## In₂Mg₃Sr₂ (C2/m, No. 12)
r2SCAN meta-GGA results
volume: 29.7 Å³/atom

## UBi₆O₁₂ (R3̄, No. 148)
r2SCAN meta-GGA results
volume: 16.4 Å³/atom